{"formula": "Ge2N2O", "sg": "Cmc21", "case": "(110) surface, 19.7 Å film", "xc": "RPBE", "electron affinity [eV]": 4.3}
{"formula": "zinc-blende AlAs", "case": "neutral missing aluminum atom, As-rich environment, 54 atoms per supercell", "xc": "GGA-PBE", "remark": "doubtful", "E_form [eV]": 2.9}
{"formula": "wurtzite AlN", "sg": "P63mc", "case": "Ge substituting for Al, under -1.5% of biaxial strain in the (0001) plane, 1 in 18", "xc": "GGA-PBE", "ΔE_sub [eV]": 4.9}
{"formula": "AgAlS2 (11-20)", "sg": "P3m1", "case": "thickness t = 5.2 Å", "xc": "GGA-PBEsol", "surface energy γ [J/m²]": 0.7}